a (010)-oriented VNb$_{2}$TaO$_{8}$ surface [Imm2] (t$_{film}$ = 6.8 Å) was studied in r2SCAN (remark: not the ground state), where its density of states within about 0.2 eV of the Fermi level equals 0.109 states/eV per atom, its spin polarisation near the Fermi level equals -42.80 % and its largest spin moment on one atom equals 2.157 μB.
Within r2SCAN+D3(BJ)-ATM, the (010) surface of NbPdSi [Pnma] (9.4 Å film) is found to have a density of states within about 0.2 eV of the Fermi level of 0.699 states/eV per atom.
a (001)-oriented Zr$_{4}$NbC$_{4}$ surface [I4/m] (t$_{film}$ = 4.7 Å) was studied in HSE06, where its density of states within about 0.2 eV of the Fermi level equals 0.477 states/eV per atom.
Within optB86b-vdW, a (001)-oriented YZr$_{2}$N$_{3}$ surface [I4/mmm] (t$_{film}$ = 20.9 Å) is found to have a density of states within about 0.2 eV of the Fermi level of 0.242 states/eV per atom.
a (111)-oriented Ca$_{8}$Rh surface [Fm$\bar{3}$m] (t$_{film}$ = 19.1 Å) was studied in r2SCAN (remark: doubtful), where its density of states within about 0.2 eV of the Fermi level equals 0.851 states/eV per atom.
a (10$\bar{1}$0)-oriented Sc$_{2}$PdGa$_{3}$ surface [P6$_{3}$/mmc] (t$_{film}$ = 4.6 Å) was studied in HSE06, where its density of states within about 0.2 eV of the Fermi level equals 0.633 states/eV per atom.
WSnS$_{2}$Te$_{2}$ [Cm] was studied in r2SCAN, where its density of states within about 0.2 eV of the Fermi level equals 0.328 states/eV per atom.
Within SG4, the (100) surface of Cu5Ge [C2/m] (3.8 Å film) is found to have a density of states within about 0.2 eV of the Fermi level of 0.370 states/eV per atom.
a (010)-oriented Ti$_{2}$VSi$_{3}$ surface [Amm2] (t$_{film}$ = 7.5 Å) was studied in PBEsol, where its density of states within about 0.2 eV of the Fermi level equals 0.725 states/eV per atom.
Within r2SCAN, a (110)-oriented Sc$_{2}$RuBi surface [P4/mmm] (t$_{film}$ = 6.9 Å) (remark: doubtful) is found to have a density of states within about 0.2 eV of the Fermi level of 0.713 states/eV per atom.
a (001)-oriented Hf$_{2}$RuAu$_{6}$ surface [C2/m] (t$_{film}$ = 18.5 Å) was studied in MVS, where its density of states within about 0.2 eV of the Fermi level equals 0.336 states/eV per atom.
MgFeIr$_{2}$ [Fm$\bar{3}$m] was studied in PBEsol+SOC, where its density of states within about 0.2 eV of the Fermi level equals 0.530 states/eV per atom, its largest spin moment on one atom equals 3.052 μB and its largest orbital moment on one atom, in size equals 0.114 μB.